Calculated properties

[HSE06 hybrid DFT] C-type Y2O3, vanadium incorporated on the Y sublattice, on the 24d site with 6 O neighbours at a mean 2.28 Å: distance from the V atom to its nearest neighbour, O (charge +2) = 1.74 Å, displacement of the V atom from the lattice site (charge +2) = 0.24 Å, distance from the V atom to its nearest neighbour, O (charge +1) = 1.87 Å, displacement of the V atom from the lattice site (charge +1) = 0.07 Å, distance from the V atom to its nearest neighbour, O (charge -1) = 2.23 Å, displacement of the V atom from the lattice site (charge -1) = 0.05 Å
[DD-RSH-CAM] alpha-quartz SiO2, vanadium incorporated on the Si sublattice: distance from the V atom to its nearest neighbour, O (charge -2) = 1.98 Å, displacement of the V atom from the lattice site (charge -2) = 0.23 Å
[DD-RSH-CAM] rutile SnO2 (P42/mnm, no. 136), vanadium incorporated on the Sn sublattice: distance from the V atom to its nearest neighbour, O (charge +1) = 1.86 Å, displacement of the V atom from the lattice site (charge +1) = 0.01 Å, distance from the V atom to its nearest neighbour, O (charge 0) = 1.95 Å, displacement of the V atom from the lattice site (charge 0) = 0.00 Å, distance from the V atom to its nearest neighbour, O (charge -1) = 2.04 Å, displacement of the V atom from the lattice site (charge -1) = 0.00 Å
[HSE06 hybrid DFT] ZnInGaO4 (R3m, no. 160), vanadium incorporated on the Zn sublattice: distance from the V atom to its nearest neighbour, O (charge +3) = 1.72 Å, displacement of the V atom from the lattice site (charge +3) = 0.04 Å, distance from the V atom to its nearest neighbour, O (charge +2) = 1.77 Å, displacement of the V atom from the lattice site (charge +2) = 0.12 Å, distance from the V atom to its nearest neighbour, O (charge +1) = 1.91 Å, displacement of the V atom from the lattice site (charge +1) = 0.14 Å
[HSE06 hybrid DFT] monoclinic ZrO2 (P21/c, no. 14), vanadium incorporated on the Zr sublattice: distance from the V atom to its nearest neighbour, O (charge -2) = 2.05 Å, displacement of the V atom from the lattice site (charge -2) = 0.22 Å
[HSE06 hybrid DFT] Pb2ZrTiO6 (R3m, no. 160), vanadium incorporated on the Zr sublattice: distance from the V atom to its nearest neighbour, O (charge +1) = 1.69 Å, displacement of the V atom from the lattice site (charge +1) = 0.06 Å, distance from the V atom to its nearest neighbour, O (charge 0) = 1.67 Å, displacement of the V atom from the lattice site (charge 0) = 0.13 Å, distance from the V atom to its nearest neighbour, O (charge -1) = 1.91 Å, displacement of the V atom from the lattice site (charge -1) = 0.10 Å
[r2SCAN meta-GGA] B-Ta2O5 (C2/c, no. 15), vanadium incorporated on the Ta sublattice: distance from the V atom to its nearest neighbour, O (charge -2) = 1.85 Å, displacement of the V atom from the lattice site (charge -2) = 0.08 Å, distance from the V atom to its nearest neighbour, O (charge -3) = 1.96 Å, displacement of the V atom from the lattice site (charge -3) = 0.13 Å
[DD-RSH-CAM] ferroelectric orthorhombic HfO2, vanadium incorporated on the Hf sublattice: distance from the V atom to its nearest neighbour, O (charge +1) = 1.65 Å, displacement of the V atom from the lattice site (charge +1) = 0.22 Å, distance from the V atom to its nearest neighbour, O (charge 0) = 1.73 Å, displacement of the V atom from the lattice site (charge 0) = 0.25 Å, distance from the V atom to its nearest neighbour, O (charge -1) = 2.03 Å, displacement of the V atom from the lattice site (charge -1) = 0.09 Å